{"formula": "InAs", "sg": "P42/mnm", "case": "neutral H interstitial, 32-atom cell, In-rich", "xc": "r²SCAN", "remark": "doubtful", "formation energy [eV]": 1.19}
{"formula": "Mg4La5Al", "sg": "P4/mmm", "case": "(110) surface, 5.5 Å film", "xc": "HSE", "remark": "doubtful: it includes the strain energy of another functional's geometry", "surface energy [J/m²]": 0.87}
{"formula": "La₃Cu₄P₄O₂", "sg": "I4/mmm, #139", "case": "(101) surface plane, thickness t = 7.9 Å", "xc": "N12", "remark": "doubtful: it includes the strain energy of another functional's geometry", "surface energy [J/m²]": 1.04}
{"formula": "NbWCo₄", "sg": "P-3m1, #164", "case": "neutral O interstitial defect, 36-site supercell", "xc": "r²SCAN", "largest shift of a host atom [Å]": 0.334}
{"formula": "copper germanium selenide (Cu₂GeSe₃)", "sg": "P31m, #157", "case": "Al on the Ge site, 1 out of 6", "xc": "vdW-DF", "remark": "doubtful: it includes the strain energy of another functional's geometry", "substitution energy [eV]": -2.21}
{"formula": "Zr₂PtNi₂", "sg": "P4/mbm, #127", "case": "(100) surface plane, thickness t = 10.3 Å", "xc": "GGA-PBEsol", "work function [eV]": 3.75}
{"formula": "Sc₂ZrN₃", "sg": "Immm, #71", "xc": "r²SCAN+D3(BJ)", "density of states within about 0.2 eV of the Fermi level [states/eV per atom]": 0.182}
{"formula": "Ti₅Sn₃", "sg": "P6₃/mcm, #193", "xc": "GAM", "density of states within about 0.4 eV of the Fermi level [states/eV per atom]": 0.946}